According to LDA, brookite TiO2 with 1 Al for Ti and 1 F for O in 16 formula units (fully optimized lattice, most stable atomic arrangement found) (remark: the same calculation in r2SCAN+rVV10 missed its lab check; these methods wrongly put other TiO2 phases below rutile; the brookite cell's phonons weren't tested) has a total energy referenced to the rutile polymorph of -24.9 meV per formula unit.

According to harmonic transition-state theory on optB88-vdW//rev-vdW-DF2, the reaction W(C6H6)* → W* + C6H6* on Si-terminated tetragonal WSi2(112) (remark: the same calculation in rev-vdW-DF2 missed its lab check on barriers; only an estimate, as no saddle converged) has a 200 °C forward rate constant, log10(k/s⁻¹) of -7.6, a 300 °C forward rate constant, log10(k/s⁻¹) of -3.8, a 400 °C forward rate constant, log10(k/s⁻¹) of -1.1 and a log₁₀(k_−1/s⁻¹), reverse step, per site with θ = 1 for each reacting adsorbate, T = 300 °C of 10.4.